Calculated properties

crystal, space group, case, method, result
cesium thallium trichloride (CsTlCl3), Pm-3m, -, optB86b-vdW, volume 33.1 Å³/atom
Cl2ILi, P63/mmc, -, PBEsol+SOC, theoretical band gap 0.59 eV
cubic CaSiO3 perovskite, Pm-3m, at 6 GPa, N12, theoretical smallest direct gap 5.917 eV
IrZn3Zr4, Pmmm, -, DFT-PBEsol, volume 17.6 Å³/atom
CNb3Si, Cmcm, -, DFT-r2SCAN, volume 14.4 Å³/atom
In2Al4N5P, P3m1, -, DFT-r2SCAN, volume 13.5 Å³/atom
AgCu2Hf3S8, R-3m, -, r²SCAN+SOC, volume 20.1 Å³/atom
Nb3Mn5Co3Zn, P3m1, +1.5% uniaxial strain along [0001], DFT-PBEsol, "density of states within about 0.4 eV of the Fermi level 1.175 states/eV per atom; spin polarisation near the Fermi level -3.70 %; largest spin moment on one atom 0.715 μB; energy relative to the unstrained cell 2.299 meV/atom; uniaxial stress, positive in tension 4.125 GPa"
Ca2Cl6Pb, P-31m, +1.5% biaxial strain in the (0001) plane, SOGGA11-X, theoretical smallest direct gap 6.600 eV
Fe7Mn, I4/mmm, -, PET-OMat-S (machine-learned potential), elastic constant C44 104.4 GPa; Poisson's ratio (Hill average) 0.265; longitudinal speed of sound in a polycrystal 5.601 km/s; transverse speed of sound in a polycrystal 3.169 km/s; elastic Debye temperature 467.5 K
Co3Ni3Pd2, Pmmm, -, HSE12s, density of states within about 0.2 eV of the Fermi level 0.285 states/eV per atom; spin polarisation near the Fermi level -47.82 %; largest spin moment on one atom 2.490 μB
V4Te3Se5, Pm, -, DFT-r2SCAN, formation energy -0.55 eV/atom
Au9CuZn2, Cmmm, -, DFT-PBEsol, volume 16.0 Å³/atom
IrNi3Ti4, R-3m, -1.6% biaxial strain in the (0001) plane, HSE03, "density of states within about 0.2 eV of the Fermi level 0.821 states/eV per atom; energy relative to the unstrained cell 4.128 meV/atom; mean in-plane stress, positive in tension -3.352 GPa"
C4SnTa3, Pm, -, TM, density of states within about 0.2 eV of the Fermi level 0.454 states/eV per atom
Zn8AlGa, C2/m, -1% biaxial strain in the (001) plane, DFT-r2SCAN, volume 14.7 Å³/atom